In the lab, Rb3ZnBr5 (phase not stated) shows a refractive index of 1.656 (at 589 nm). With r2SCAN+rVV10 shifted to the HSE06 gap, we obtain for Rb3ZnBr5 (Pnma) a refractive index at 589 nm for light polarized along a of 1.73, a b-axis refractive index at 589 nm of 1.75 and a refractive index at 589 nm for light polarized along c of 1.74. With r2SCAN+rVV10, we obtain for triclinic C16H16CoN2O4 (P-1) a formation energy per atom of -0.26 eV/atom. With r2SCAN+rVV10, we obtain for monoclinic Na2AgPaSe4 (sodium silver protactinium selenide) (P2/m) a formation energy per atom of -1.23 eV/atom. Calculations on tetragonal YSc3Ag4 intermetallic (P4/mmm) with DFT-r2SCAN yield an ε″ (interband, 0.5 eV) of 80, an ε″ (interband, 0.75 eV) of 31, an ε″ (interband, 1 eV) of 12, an ε″ (interband, 1.25 eV) of 8.2, an ε″ (interband, 1.5 eV) of 7.4 and an ε″ (interband, 2 eV) of 6.4. With DFT-r2SCAN, we obtain for monoclinic Y2IrGa2 intermetallic (C2/m) a computed E_gap of 0.00 eV. Calculations on hexagonal La3RuTl intermetallic (P63/m) with DFT-r2SCAN yield a density of states at the Fermi energy including spin-orbit interaction of 0.32 per eV per atom. With DFT-r2SCAN, we obtain for orthorhombic zirconium digermanide (Cmcm) a reflectance at 450 nm of 54 %, a reflectance at 550 nm of 55 %, a reflectance at 633 nm of 57 % and a reflectance at 650 nm of 57 %. With r2SCAN+rVV10, we obtain for tetragonal Cs2TaI2Br4 (I4/mmm) a site-resolved magnetic moment (Ta) of 0.61 Bohr magnetons. Calculations on tetragonal LaAcBiN (lanthanum actinium bismuth nitride) (P4/nmm) with r2SCAN+rVV10 yield an average QTAIM atomic volume of La of 21.1 Å3, an average QTAIM atomic volume of Ac of 28.6 Å3, an average QTAIM atomic volume of Bi of 50.1 Å3 and an average QTAIM atomic volume of N of 16.2 Å3. With DFT-r2SCAN, we obtain for cubic TiFe2Rh intermetallic (F-43m) a net magnetization of 1.22 Bohr magnetons per atom. Calculations on tetragonal Mg4AgAu5 intermetallic (P4/mmm) with DFT-r2SCAN yield a compression modulus of 97 GPa. With r2SCAN+U, we obtain for monoclinic Ag2NiGaF8 (silver nickel gallium fluoride) (P2/m) a VB effective density of states at room temperature of 1.5e+21 cm⁻³, a ΔE to next VB (same spin) of 0.38 eV and an absolute VBM↑–VBM↓ separation of 0.46 eV. With DFT-r2SCAN, we obtain for AgRuVO6 (C2/c) an average volume per atom of 11.4 Å3/atom. Calculations on C9H9ClO (Fdd2) with r2SCAN+rVV10 yield an unsigned quadrupole coupling constant (QCC) of Cl of 68.0 MHz and a highest zero-field quadrupole resonance frequency of the Cl nuclei of 34.1 MHz. With DFT-r2SCAN, we obtain for tetragonal VGaAsO (P4/nmm) a volume dependence of the magnetic moment, ∂ln m/∂ln V of 0.44 and an incompressibility K of 64.2 GPa. With DFT-r2SCAN, we obtain for tetragonal PdCu4Zn5 intermetallic (P4/mmm) a Cu–Zn nearest-neighbor distance of 2.53 Å and a Pd–Zn nearest-neighbor distance of 2.62 Å.